PBE+D3 gives EuOs4Sb12 (Im-3) a spin moment of Eu of 6.79 μB and a spin moment of Os of 0.07 μB.